Simulation summary

Q: What does TM give for tetragonal PtIrNi₆ (space group P4/mmm) (at the lattice parameters of Rh₆IrPt)?
A: The net magnetic moment μ is 0.79 Bohr magnetons per atom.

Task: estimate the HSE06+D3 result for trigonal Mo₂HfSe₈ (space group P3̄m1).
Answer: calculated energy band gap 0.71 eV

Q: What does HSE06 give for α-AgGaO2 (space group R-3m) (+0.8% uniaxial strain along [0001])?
A: The CBM effective mass is 0.35 m_e.

Q: What does PBEsol+SOC give for MoRuCoAl (space group Pmmm) (on the lattice of TaRuCoAl)?
A: The electronic density of states near the Fermi level (within about 0.2 eV) is 0.607 states/eV per atom, the max. atomic spin moment m_s is 1.234 μB and the maximum absolute site-resolved orbital moment m_orb is 0.044 μB.